DFT results

formula, symmetry, functional, volume [A^3/atom]
GaZrSe, P4/nmm, SCAN, 19